r2SCAN gives monoclinic Bi2Sn3Se3Te3 (C2/m) (biaxial ε∥ = +3%, (010) plane) a longest distance from Sn to its first shell of neighbours of 3.303 Å and a strain normal to the (010) plane of -0.769 %.
HSE06 predicts that triclinic SnZn2Ag4SiO8 (P1) (biaxial ε∥ = -0.8%, (100) plane) has a longest distance from Sn to its first shell of neighbours of 1.954 Å and a strain normal to the (100) plane of 0.979 %.
HSE06+D3 predicts that monoclinic SnHfS4 (C2/m) (biaxial ε∥ = -3%, (100) plane) has a longest distance from Sn to its first shell of neighbours of 2.573 Å and a strain normal to the (100) plane of 1.560 %.
r²SCAN+rVV10 predicts that Pb2SnS3 (Amm2) (-0.5% uniaxial strain along [001]) has a longest distance from Sn to its first shell of neighbours of 2.530 Å and a mean transverse strain of 0.049 %.
r2SCAN gives triclinic SnCd2Pb2Se5 (P-1) (at a pressure of 2 GPa) a longest distance from Sn to its first shell of neighbours of 3.052 Å and a change in volume of -3.230 %.
r2SCAN predicts that orthorhombic Sn2Si2CGe3 (Cmm2) has a longest distance from Sn to its first shell of neighbours of 2.592 Å.
r2SCAN predicts that Pd4AuCuSn2 (Pmmm) (-3% biaxial strain in the (001) plane) has a longest distance from Sn to its first shell of neighbours of 2.988 Å and a strain normal to the (001) plane of 4.147 %.
r2SCAN gives monoclinic Sn4GeSiC2 (Pm) (at a pressure of 4 GPa) a longest distance from Sn to its first shell of neighbours of 2.809 Å and a change in volume of -6.049 %.
r2SCAN predicts that CdZnSnO4 (Pmma) (-3% uniaxial strain along [001]) has a longest distance from Sn to its first shell of neighbours of 2.149 Å and a mean transverse strain of 1.086 %.
r2SCAN gives orthorhombic SnZrHf4N8 (Amm2) a longest distance from Sn to its first shell of neighbours of 2.371 Å.
r2SCAN gives monoclinic Sn2TiWSe8 (C2/m) (biaxial ε∥ = -0.5%, (001) plane) a longest distance from Sn to its first shell of neighbours of 2.745 Å and a strain normal to the (001) plane of 0.231 %.
r2SCAN gives monoclinic ordered Sn0.5Ge0.5 (C2/m) (biaxial ε∥ = -1.6%, (001) plane) a longest distance from Sn to its first shell of neighbours of 2.828 Å and a strain normal to the (001) plane of 1.102 %.
PBEsol gives Fe5Sn2Si (Cmmm) (+3% uniaxial strain along [010]) (remark: not the ground state) a longest distance from Sn to its first shell of neighbours of 3.142 Å and a mean transverse strain of -1.163 %.
r2SCAN predicts that monoclinic Sn3MoS6Se2 (C2/m) (at a pressure of 1 GPa) has a longest distance from Sn to its first shell of neighbours of 2.695 Å and a change in volume of -2.386 %.
r2SCAN gives α-SnS (Pnma) (+1.6% biaxial strain in the (001) plane) a longest distance from Sn to its first shell of neighbours of 2.663 Å and a strain normal to the (001) plane of -2.213 %.
r2SCAN gives Cd2Sn2PSb3 (C2) (+2.4% biaxial strain in the (001) plane) a longest distance from Sn to its first shell of neighbours of 2.852 Å and a strain normal to the (001) plane of -2.194 %.